{"formula": "monoclinic zirconium(IV) oxide", "case": "Ti_Zr–F_i pair, charge -2, spin 1/2, about C1 symmetry, nucleus: Zr with 7 O at 2.08 to 2.25 Å, 3.39 Å from the atom with the most spin", "xc": "DD-PBE0 on HSE06 geometries", "remark": "not checked against measurements", "⁹¹Zr nuclear quadrupole coupling constant (NQCC) [MHz]": -23.5}
{"formula": "alpha-cristobalite SiO2 (101) surface carrying 4.9 × 10¹⁴ single silanols/cm²", "case": "band of the Si-O stretch of OH bonded to Hf and Si (one mode per cell) at the reacting site after the step O-HfCl3* + NH3 → O-HfCl2(NH2)* + HCl (earlier: HfCl4 binds at O-H and loses Cl as HCl), 1.6 nm² per periodic cell", "xc": "rev-vdW-DF2", "remark": "the product may have lower forms", "average bond length for the stretching mode [angstrom]": 1.684}
{"formula": "Ag_Mo in the outermost atomic layer of Mo(100)", "xc": "RPBE on rescaled rev-vdW-DF2 geometries", "remark": "the same calculation in rev-vdW-DF2 missed its lab check on pure metals", "E_f(Ag_Mo) with respect to solid Ag and Mo [eV]": -0.63, "ΔE_seg (this site minus the equivalent site at 4.6 Å depth) [eV]": -2.75}
{"formula": "isolated Ir atom dissolved in borosilicate glass (B/Si = 4/15)", "case": "charge state 0, ground-state site in each structural model, averaged over models", "xc": "DFT (r2SCAN)", "remark": "this method missed its lab check; the glass is a bond-switching model", "nearest-neighbor distance of Ir [angstrom]": 1.88}
{"formula": "alpha-quartz germanium(IV) oxide", "case": "N_O–H_i pair, charge +1, spin 1/2, about C1 symmetry, nucleus: O with 2 Ge at 1.73 to 1.75 Å, 2.77 Å from the atom with the most spin", "xc": "PBEsol on HSE06 geometries", "isotropic ¹⁷O hyperfine constant A_iso [MHz]": -2.90, "anisotropic part b of the ¹⁷O hyperfine interaction (A∥ = a_iso + 2b) [MHz]": -8.84, "quadrupolar coupling constant χ of oxygen-17 [MHz]": -6.94, "Voronoi spin population of the atom [electrons]": 0.052}
{"formula": "amorphous SnO2", "case": "one N2 molecule, at one cell's lowest site, centred 2.63 Å from the nearest atom of the undisturbed glass, closest contact N to O 2.61 Å", "xc": "r²SCAN on r²SCAN+rVV10 geometries", "remark": "not checked against measurements; a learned potential made the glass; for the intact gas, which may also react with the glass", "incorporation energy relative to the isolated gas species (negative if bound) [eV]": 0.30}
{"formula": "[Co(C3H4N2)(H2O)5]³⁺(aq) ⇌ [Co(C3H4N2)(OH)(H2O)4]²⁺(aq) + H⁺(aq)", "case": "ligand, in any protonation state: imidazole", "xc": "ωB97M-V/C-PCM//B3LYP-D4 with no outer waters and a literature proton hydration energy", "remark": "the same calculation in ωB97M-V/SMD missed its lab check; a species may have a lower form", "pK_a at 25 °C": -12.2}
{"formula": "Si(100)-(2×1), with one Cl on each dimer atom", "case": "one impact of a neutral 5 eV F atom, incident along the normal, on a line that passes 1.91 Å from Si 1.2 Å below the top and 0.14 Å from Si 2.5 Å below the top, slab at 0 K", "xc": "r²SCAN molecular dynamics", "remark": "the total energy wasn't well conserved; one trajectory, not a mean", "maximum E_recoil over all Si atoms of the slab [eV]": 4.60, "maximum E_recoil over all Cl atoms of the slab [eV]": 0.10}
{"formula": "amorphous In-Zn oxide (In:Zn = 5:1)", "case": "nearest metal to an H on metal at an O vacancy holding one H (charge -1; with two electrons trapped on metals)", "xc": "r²SCAN ΔSCF", "remark": "not checked against measurements; a learned potential made the glass; most sites may ionize in a larger cell; some sites aren't minima in HSE06; most sites are probably less stable than at charge +1", "1-sigma scatter of the In 3d core-electron binding energy shift (ΔCEBE) across 11 sites where the atom concerned is indium [eV]": 0.29}
{"formula": "InCp adsorbed on bare wurtzite ZnO(10-10)", "case": "coverage 0.75 per nm², intact", "xc": "r²SCAN+rVV10", "remark": "partly dissociated, with a bond stretched by over 18%", "largest-magnitude change in In-C bond length on adsorption (signed) [angstrom]": 1.295}
{"formula": "reaction Ru(acac)3(g) + Al(CH3)3(g) → RuAl(s) + Hacac(g) + 2 CH3CCC(CH3)O(g) + 3/2 HCHO(g) + 3/2 CH4(g) + 1/2 H2O(g)", "case": "Hacac: acetylacetone (enol), acac: acetylacetonate", "xc": "optB88-vdW//rev-vdW-DF2", "remark": "this method missed its lab check, putting depositions too far uphill", "reaction energy without zero-point or thermal corrections [eV]": 3.76, "Gibbs free energy change at 200 °C for gaseous reactants and products each at 1 bar [eV]": -0.05, "Gibbs free energy change at 300 °C for gaseous reactants and products each at 1 bar [eV]": -0.78, "Gibbs free energy change at 400 °C for gaseous reactants and products each at 1 bar [eV]": -1.50}
{"formula": "reconstructed bare β-Si3N4(0001)", "case": "one impact of a neutral 5 eV Cl atom, perpendicular impact, aimed 1.78 Å laterally from a N atom lying 0.8 Å beneath the top and 0.46 Å from a Si atom 1.9 Å beneath the top, 0 K slab", "xc": "r²SCAN molecular dynamics", "remark": "the total energy wasn't well conserved; one trajectory, not a mean", "maximum E_recoil over all Si atoms of the slab [eV]": 0.71, "maximum E_recoil over all N atoms of the slab [eV]": 0.44}